Simulation summary

[r2SCAN] cubic Ta [Im-3m], Li diffusing by the vacancy mechanism, substituting for Ta, as a complex with a vacant Ta site: Bader charge on Li at the saddle point = 0.82 e, local magnetic moment on Li in the transition state = 0 μ_B, relaxation volume at the saddle point = -10.9 Å^3, shortest Li–Ta separation in the transition-state geometry = 2.78 angstrom
[r2SCAN] amorphous Ga-Zn oxide (Ga:Zn = 1:5), O atom (bonded to 1 Ga and 3 Zn; 3.20 Å from the defect) at an O vacancy (charge +2; the missing O was bonded to 4 Zn; nearest metals Zn at 2.1 Å, Zn at 2.4 Å, Zn at 2.5 Å, Zn at 2.5 Å and Zn at 3.0 Å) (remark: such values missed their lab check; a learned potential made the glass): ¹⁷O quadrupolar coupling constant C_Q = 3.32 MHz, asymmetry parameter η of the electric field gradient tensor = 0.60
[PBEsol on r2SCAN geometries] Na on Ru's site in amorphous Ru80P20, mean over sites (remark: the same calculation in r2SCAN missed its lab check; a learned potential made the glass; only 1 site gave a value; sites were chosen for an easy hop of the host's atom): excess activation energy of vacancy-mediated hopping over Ru's own (hop barrier difference less vacancy binding) = -2.04 eV
[transition-state theory on rev-vdW-DF2//r2SCAN+rVV10] F-terminated bixbyite In2O3(111) (3.4 F nm⁻²), ligand transfer F* + AlH(CH3)2 → H* + AlF(CH3)2, which hands H to a top In atom (originally bonded to 3 O and 3 F), 1.78 nm^2 surface supercell (remark: r2SCAN+rVV10 missed its lab check on barriers; a higher saddle may lie on the way; a lower path may exist; the barrier may be largely the molecule's release from another site; the products lie above the transition state; the reagent may bind far more strongly at the surface's O): log10 of the unimolecular rate constant in s⁻¹ at 150 °C, adsorbed state to transition state = 1.2, log10 of the unimolecular rate constant in s⁻¹ at 250 °C, adsorbed state to transition state = 3.6, log10 of the unimolecular rate constant in s⁻¹ at 350 °C, adsorbed state to transition state = 5.2
[r2SCAN molecular dynamics] BN, recoil event initiated on the nitrogen sublattice, hexagonal BN structure, bonded to 3 B, 192-atom cell at 0 K, at r2SCAN+rVV10's lattice, kicked about 3° off [0001], 88° from pointing at a bonded neighbour, on a line that passes 0.2 Å from the B atom 3.2 Å ahead, one trajectory after a recoil of 32.6 eV: E_kin of the PKA at 25.64 fs = 3.93 eV, E_kin of the PKA at 39.73 fs = 3.93 eV, E_kin of the PKA at 58.74 fs = 0.18 eV, E_kin of the PKA at 87.69 fs = 1.24 eV, E_kin of the PKA at 132.08 fs = 0.50 eV, E_kin of the PKA at 195.69 fs = 0.05 eV
[PBEsol on HSE06 geometries] 4H-SiC, Mg incorporated on the Si sublattice adjacent to the O interstitial, 4H polytype, charge -1, spin 1/2, on the quasi-cubic site of Si, about Cs symmetry, nucleus: Si with 4 C at 1.81 to 1.88 Å, 1.81 Å from the atom with the most spin, mean of 2 alike (remark: the isotropic part lacks core polarization): Si-29 contact hyperfine constant = 23.0 MHz, anisotropic HF interaction constant b for ²⁹Si (defined by A∥ = a + 2b) = 0.53 MHz
[r2SCAN on HSE06 geometries] wurtzite AlN [P63mc], B incorporated on the Al sublattice adjacent to Mg incorporated on the Al sublattice, charge 0, spin 1/2, about Cs symmetry, nucleus: Al with 4 N at 1.87 to 1.90 Å, 1.9 Å from the atom with the most spin (remark: the isotropic part lacks core polarization): isotropic component of the aluminum-27 hyperfine interaction = -26.3 MHz, ²⁷Al dipolar hyperfine coupling b (A∥ = a_iso + 2b) = 1.22 MHz
[ωB97M-V/C-PCM//B3LYP-D4] H3PO4-assisted hydrolysis of the Si-O bond of Si(OH)F2-OH in aqueous solution, with 3 extra explicit water molecules and 1 M etchant, via an associative route (remark: this method missed its lab check; a structure keeps a stray imaginary mode): ΔGRC relative to isolated reactants (T = 25 °C) = 10.3 kJ/mol, G(INT2, adduct) − G(separated reactants) at 25 °C = 45.2 kJ/mol
[HSE06 on r2SCAN+rVV10 geometries] polar Pca2₁ HfO2 with cation-site fractions of 6.25% Y and 6.25% P, zero stress, one Hf28Y2P2O64 SQS supercell, best unconstrained minimum-energy path found for switching 32 f.u.: calculated VBM–CBM gap (at the transition state) = 5.5 eV
[DD-r2SCAN] baddeleyite-type HfO2, C incorporated on the O sublattice adjacent to Si incorporated on the Hf sublattice, O site in a shell of 4 Hf, mean radius 2.20 Å, charge states +1 and 0 with net moments of 1 μB and 0 μB respectively (remark: it has rearranged away from the named sites; one charge is never the lowest (negative U); such values missed their lab check): vertical PL energy, conduction band electron captured by the defect at q = +1 = 1.26 eV, vertical absorption energy for exciting an electron from the defect at charge 0 to the conduction band = 3.72 eV
[r2SCAN ΔSCF on HSE06 geometries] a-Al2O3/a-SiO2 stack, O atom (bonded to 1 H at 1.02 Å, 1 Si at 1.75 Å and 1 Al at 1.85 Å; bonded to the added H; 0.5 Å into the amorphous SiO2 from the interface) at interstitial H (charge +1; 0.1 Å into the amorphous Al2O3 from the interface) in a stack (remark: atoms' shifts narrowly missed their lab check; one small model of the interface; includes a wider rearrangement of the stack; includes this model's interface dipole): O 1s CLS vs. mean BE inside defect-free a-Al2O3 = 2.58 eV
[HSE06 at r2SCAN's lattice] hexagonal La2O3, N incorporated on the O sublattice adjacent to Si incorporated on the La sublattice, charge state -2, 6-coordinated O site, C1 but close to Cs symmetry: average distance between the defect Si atom and 2 neighboring O atoms = 1.761 angstrom, bond length r(N–Si) in the defect centre = 1.803 angstrom
[rev-vdW-DF2] a single Ge adatom on bare RuAl(110): d(ad–Ru), shortest, most stable site = 2.39 angstrom, adsorption height at the most stable site, measured from the clean surface's topmost atom = 1.85 angstrom, QTAIM (Bader) charge at the minimum-energy site = 0.07 e, abs(μ_spin) on the adatom (Hirshfeld, lowest site) = 0.00 μ_B
[harmonic transition-state theory on optB88-vdW//rev-vdW-DF2] H loss from Ta(CH3)(NH3)Cl2* to give Ta(CH3)(NH2)Cl2* and H* on the N-terminated (10-11) facet of epsilon-TaN (remark: the same calculation in rev-vdW-DF2 missed its lab check on barriers): lg(k_fwd/s⁻¹) at 200 °C = 4.7, lg(k_fwd/s⁻¹) at 300 °C = 6.2, lg(k_fwd/s⁻¹) at 400 °C = 7.2
[ωB97M-V//ωB97X-D3(BJ)] W(NH2)3Cl2 + NH3 → W(NH2)4Cl + HCl (gas-phase protonolysis) (remark: this method missed its lab check on transition metals' reaction enthalpies; strong spin-orbit coupling is left out): ΔrH(298 K) = 50.2 kJ/mol, reaction free energy ΔG at 100 °C and 1 bar = 50.2 kJ/mol, reaction free energy ΔG at 200 °C and 1 bar = 49.7 kJ/mol, reaction free energy ΔG at 300 °C and 1 bar = 49.0 kJ/mol, reaction free energy ΔG at 400 °C and 1 bar = 48.0 kJ/mol
[PBEsol with a finer k-mesh on r2SCAN+rVV10 geometries] zero-bias MIM junction of FE Hf0.5Zr0.5O2(001) (Pca2_1) with W(110) on both sides, 8 cation planes thick, ordered alloy, bcc W strained to fit the film, abrupt single-domain model, polarization counted from cubic fluorite, with Mg in place of all the outermost cations and 1 O removed for each outermost cation at its top interface, polarized away from the top interface (remark: the same calculation in HSE06 missed its lab check; the film became distorted at an interface): electron barrier height for polarization directed away from the interface = 2.37 eV, Φn (P pointing toward the interface) = 1.66 eV, hole Schottky barrier height with polarization pointing away from the interface = 1.70 eV, EF − EV at the interface that the polarisation points towards = 2.40 eV
[r2SCAN-D4/SMD//B3LYP-D4] aqueous-phase H2O2 oxidation of the Si(SiH3)(OH)2-SiH3 cluster model of Si at its Si-Si bond, stepwise oxidation mechanism, 2 additional explicit waters, etchant concentration 1 mol/L (remark: this method missed its lab check): Gibbs free energy of activation ΔG‡ at 25 °C for the greatest climb from the reactants or any previously reached minimum = 63.8 kJ/mol, log10(k_Eyring/s⁻¹) per bond at 25 °C with 1 mol/L etchant = 1.6
[r2SCAN] a-InGaZnO (In:Ga:Zn = 1:2:1), O atom (bonded to 1 Ga and 2 Zn; 2.96 Å from the defect) at interstitial H (charge +1; as a hydroxyl; nearest metals Ga at 2.4 Å, Ga at 2.5 Å, In at 2.6 Å, Ga at 2.7 Å and In at 3.0 Å) (remark: not checked against measurements; a learned potential made the glass; without the cell's charged background, about 0.2 eV higher per unit of positive charge; with the core hole its sign may differ): ΔEB(O 1s, initial state) with respect to the pristine-film O average = -0.24 eV, O 1s binding energy shift in the initial-state approximation, relative to the same atom without the defect = 0.00 eV
[RPBE on rescaled rev-vdW-DF2 geometries] F absorbed interstitially just under the (0001) surface of Ti, F coverage of 1.9 atoms/nm², most favorable site at most 2.15 Å beneath the surface (remark: the same calculation in rev-vdW-DF2 missed its lab check on pure metals; magnetic, but relaxed without spin): formation energy of absorbed fluorine from HF(g) with ½ H2(g) as byproduct (negative means exothermic) = 0.18 eV, energy relative to the F adatom = 2.77 eV
[r2SCAN molecular dynamics] α-quartz SiO2(0001) with 9.7 geminal silanols per nm², after adding 2.8 HCl per nm², one impact of a neutral 25 eV Ar atom, incident along the normal, aimed at a point 0.1 Å from the highest Si atom, on a line that passes 1.83 Å from H 1.2 Å above the top and 1.46 Å from H 0.7 Å above the top, slab at 0 K, depths below the host's highest atom, negative above it (remark: the total energy wasn't well conserved; one trajectory, not a mean): slab KE at t = 1.2 fs = 0.00 eV, slab KE at t = 7.1 fs = 0.00 eV, slab KE at t = 13 fs = 0.00 eV, slab KE at t = 19 fs = 0.03 eV, slab KE at t = 25 fs = 0.15 eV, slab KE at t = 31.1 fs = 0.48 eV
[harmonic transition-state theory on optB88-vdW//rev-vdW-DF2] the reaction Si3H8* + Cl* → SiH3SiH2SiH2* + HCl* on Ni/Si-terminated NiSi(010) (axes b < a < c) (remark: the same calculation in rev-vdW-DF2 missed its lab check on barriers; an adsorbate has partly split): log10 of the backward rate constant in site⁻¹ s⁻¹ at 300 °C and unit coverages = 6.4
[PBEsol] N,H-codoped monoclinic HfO2 (P21/c) with N on 1.56% and H on 1.56% of anion sites, relaxed lattice, Hf32O62NH simulation cell: direction-averaged clamped-strain static permittivity = 18.2, lowest principal clamped static permittivity ε^S = 15.2, middle eigenvalue of the static dielectric tensor at fixed strain = 18.9, highest principal static k value at fixed strain = 20.4
[r2SCAN] amorphous Ga-Zn mixed oxide with a molar Ga-to-Zn ratio of 2:1, O atom (neighbours Ga at 1.85 Å (which has 4 O), Zn at 1.87 Å (4 O), Zn at 1.95 Å (4 O); 3.83 Å from the defect) at an O vacancy with one H 4.1 Å away (charge -1; as H on metal; the missing O was bonded to 2 Ga and 1 Zn; the metals nearest to the vacant site are Zn at 1.3 Å, Ga at 1.4 Å, Ga at 2.5 Å, Ga at 3.3 Å and Ga at 3.7 Å) (remark: such values missed their lab check; a learned potential made the glass; metals trap two of the electrons; includes a lasting rearrangement of the glass): ¹⁷O quadrupolar coupling constant C_Q = 4.85 MHz, asymmetry parameter η of the electric field gradient tensor = 0.18
[r2SCAN on r2SCAN+rVV10 geometries] unsupported 6-cation-layer (100) slab cleaved from ferroelectric o-HfO2 (Pca21), Be-doped in the outermost cation plane, 1 Hf replaced and 1 O removed per 1×2 cell of 51 Å², no adsorbates, polar axis c (remark: the same calculation in r2SCAN+rVV10 missed its lab check; the doped film is only metastable; the doped film is only metastable with the dopants in the middle; includes a rearrangement of a face with the dopants in the middle): E(Be at site) − E(Be at mid-film), negative if favorable = -1.856 eV per Be
[BEEF-vdW on rev-vdW-DF2 geometries] anatase-type TiO2 with a clean exposed (101) plane, ordered monolayer of the carboxylic acid C13H23F3O2 (R-COOH → RCOO* + H*, R = 12,12,12-trifluorododecyl, H* on a surface anion), Γ = 3.88 molecules nm⁻², 3/cell (remark: not checked against measurements; protons moved, so the layer isn't quite the equation's product): reaction energy per molecule relative to the uncoated surface and gas-phase molecules (negative = favorable) = -1.73 eV
[HSE06] beta-Ga2O3 [C2/m], Be incorporated on the Ga sublattice adjacent to Si incorporated on the Ga sublattice, charge +1, spin 1/2, on the Ga site with 4 O at a mean 1.84 Å and the Ga site with 4 O at a mean 1.84 Å, about Cs symmetry, nucleus: Ga with 4 O at 1.83 to 1.87 Å, 3.37 Å from the atom with the most spin, mean of 2 alike (remark: the isotropic part lacks core polarization): principal value of A(⁶⁹Ga) closest to zero = -2.00 MHz, intermediate-magnitude principal value of the ⁶⁹Ga hyperfine tensor = -3.22 MHz, principal value of A(⁶⁹Ga) with the greatest magnitude = -3.32 MHz
[optB86b-vdW] heterostructure of monolayer WSe2 on polar monolayer CuBiP2Se6, 2×2/1×1 stack, matching strain applied to the polar layer, its polarization P switched away → toward WSe2 (remark: not checked against measurements; sensitive to the choice of valence shells): area-normalised change in total energy = -1.05 meV/Å²
[DD-PBE0 on HSE06 geometries] alpha-Al2O3, Ca incorporated on the Al sublattice adjacent to the O vacancy, charge +2, spin 1/2, about C1 symmetry, nucleus: O with 3 Al at 1.89 to 2.02 Å and 1 Ca at 2.78 Å, with the most spin: isotropic part of the ¹⁷O hyperfine tensor = -57.8 MHz, ¹⁷O anisotropic HFCC A_aniso (A∥ = A_iso + 2A_aniso) = -127 MHz, nuclear quadrupole coupling constant of ¹⁷O = -14.0 MHz, net spin within the atom's Voronoi cell = 0.832 electrons
[r2SCAN+rVV10] Cl-substituted m-WO3(001), initially bare, with 5.5 O per nm² removed and 2 Cl added for each, 1.08 nm^2 surface supercell (remark: a rebuilt layer, which a real surface needn't reach): ⟨q_Bader⟩ before modification, surface W sites taking up 1 added Cl = 3.12 e, average Bader charge on surface W atoms with 1 added Cl, after surface modification = 3.03 e, average backbond length to O before the modification for surface W bound to 1 of the added Cl (intact backbonds only) = 1.934 angstrom, post-modification average W–O back-bond distance (unbroken bonds) at surface W sites with 1 added Cl = 1.904 angstrom
[r2SCAN with HSE06 band edges] luzonite Ga3AlAs4 [P-43m], Mg on Ga's site, an ordered alloy, in the growth that favours it most, with chemical potentials relative to the elements of -1.28 eV for Mg and -0.85 eV for Ga (remark: not checked against measurements): ΔEf(q = -1) with the Fermi energy at the VBM = 1.17 eV, formation energy with the Fermi level at midgap = 0.34 eV
[PBEsol on r2SCAN geometries] initially bare wurtzite ZnO(10-10), then modified (O replaced by 2 F: 4.5 per nm²), recoil ejection of ZnF from the surface, kick along the outward normal to the group ZnF as a whole with ligands that it shared with its neighbours, which has 1 Zn-O, 4 Zn-F and 1 F-Zn bonds to the surface and whose Zn lies 0.88 Å below the highest atom, 1.34 nm² cell at 0 K (remark: not checked against measurements): unrelaxed removal energy of neutral ZnF (all atoms fixed) = 7.79 eV
[r2SCAN+rVV10] SrF2(s) [Fm-3m], etch reaction SrF2(s) + 2 HNMe2(g) → Sr(NMe2)2(g) + 2 HF(g): energy of the overall reaction per atom removed = 8.02 eV